Simulation summary

Within BEEF-vdW on rescaled rev-vdW-DF2 geometries, substitutional F at the Ti site 1.3 Å below the Al-terminated Al3Ti(110) surface (F relaxes off the site) (remark: the same calculation in rev-vdW-DF2 missed its lab check on pure metals; metastable, as the impurity lies lower away from the site) is found to have a substitutional formation energy E_f (μ_F from gaseous HF minus 1/2 H2, μ_Ti from bulk solid Ti) of 1.02 eV and an energy of segregation from the corresponding site 4.0 Å deep to this site (negative if favorable) of -0.79 eV.
SiH3N(CH3)2 adsorbed on Si-terminated C49-TiSi2(021) (axes a < c < b) was studied in optB88-vdW//rev-vdW-DF2 (remark: the same calculation in rev-vdW-DF2 missed its lab check on binding energies; the surface itself rearranges), where its ΔG_ads (harmonic approximation, 200 °C, 10 Pa) equals 0.29 eV, its ΔG_ads (harmonic approximation, 300 °C, 10 Pa) equals 0.60 eV and its ΔG_ads (harmonic approximation, 400 °C, 10 Pa) equals 0.90 eV.
The reaction BCl3 → BCl2* + Cl* on 2×1-reconstructed Si(100) with both atoms of each dimer terminated by one H apiece (1.18 nm² cell) was studied in HSE06-D3(BJ)//r2SCAN+rVV10 (remark: r2SCAN+rVV10 missed its lab check on barriers), where its transition-state energy relative to the adsorbed state equals 1.83 eV and its ETS − E(separated reactants) equals 1.47 eV.
The (311) surface of Mo (space group Im-3m) (unreconstructed, vicinal to (211)) was studied in RPBE on rescaled PBEsol geometries (remark: not checked against measurements), where its surface formation energy equals 2.9 J/m². Experiment gives Mo (bcc, Im-3m) a mean surface energy of 2.2 J/m².
the gas-phase dissociative ionization e⁻ + GaMe2 → GaMe + CH3⁺ + 2 e⁻ was studied in B2GP-PLYP-D3(BJ)//ωB97X-D3(BJ) (remark: not checked against measurements), where its thermodynamic threshold (T = 0 K) equals 11.15 eV.
an O vacancy near the interface of amorphous Al2O3 on the (001) surface of bixbyite In2O3 (1.2 Å into the amorphous Al2O3 from interface 1, total charge 0, reaction: the O vacancy + H2 → 2 H on its cations) was studied in HSE06 (remark: one path at one site in one model; an end point may not be fully relaxed; more than one step, with one saddle converged; not checked against measurements), where its reverse activation energy equals 1.15 eV.
Within r2SCAN with HSE06 band edges, Mo on In's site in bixbyite In2O3 (space group Ia-3) (on the 24d site with 6 O neighbours at a mean 2.19 Å, in the growth that favours it most, with chemical potentials relative to the elements of -0.19 eV for Mo and -0.02 eV for In) (remark: a lower state may be missing; not checked against measurements) is found to have a defect formation energy of the +3 charge state for EF at the valence band edge of -6.73 eV, a defect formation energy of the +2 charge state for EF at the valence band edge of -4.94 eV, a defect formation energy of the +1 charge state for EF at the valence band edge of -2.51 eV and a defect formation energy E^f for a mid-gap Fermi level of -2.82 eV.
Within LAK on r2SCAN geometries, an In atom (bonded to 5 O; 3.22 Å from the defect) at an O vacancy holding one H (charge -1; as H on metal; the missing O was bonded to 2 In and 1 Zn; nearest metals In at 1.6 Å, In at 2.1 Å, In at 2.2 Å, Zn at 2.6 Å and Zn at 3.1 Å) in amorphous In-Ga-Zn oxide (In:Ga:Zn = 3:1:1) (remark: such values missed their lab check, which had only other elements; a learned potential made the glass; it may ionize in a larger cell; metals trap two of the electrons, and in HSE06 such forms are almost never as stable as charge +1) is found to have a ¹¹⁵In C_Q of -315 MHz.
the gas-phase reaction As(nPr)Cl2 → AsCl2 + nPr was studied in a collision-limit estimate on r2SCAN-D4//PBE0-D3(BJ) (remark: not checked against measurements), where its log10 of an upper bound on the high-pressure rate constant in s⁻¹ at 200 °C equals -5.5, its log10 of an upper bound on the high-pressure rate constant in s⁻¹ at 300 °C equals -1.0 and its log10 of an upper bound on the high-pressure rate constant in s⁻¹ at 400 °C equals 2.1.
Within r2SCAN+rVV10, a TiO2/SiO2 superlattice (anatase structure, (001) orientation) (1 and 1 cation planes in turn, stress-free, space group I-4m2, the ideal anatase cell's axes a ≤ b) (remark: this method missed its lab check) is found to have a soft-mode frequency along the a axis of 390 cm⁻¹, a frequency of the soft mode polarized along b of 390 cm⁻¹, a soft phonon frequency for polarization along c of 463 cm⁻¹, a ratio of the soft-mode dielectric strength to the ionic permittivity along a of 0.28, a ratio of the soft-mode dielectric strength to the ionic permittivity along b of 0.28 and a Δε_soft/ε_ion along c of 0.65.
Within PBE0-D3(BJ)//ωB97X-D3(BJ), the gas-phase dissociation GeH2(iBu) → GeH2 + iBu (remark: not checked against measurements) is found to have a 0 K bond dissociation energy of 2.11 eV.
Within scalar-relativistic r2SCAN, an isolated neutral S–Sc atom pair (lowest electronic state found) is found to have a HOMO energy at 0.45 Å of -2.31 eV, a HOMO energy at 0.5 Å of -2.75 eV, a HOMO energy at 0.6 Å of -4.50 eV, a HOMO energy at 0.7 Å of -5.15 eV, a HOMO energy at 0.8 Å of -3.77 eV and a HOMO energy at 0.9 Å of -3.34 eV.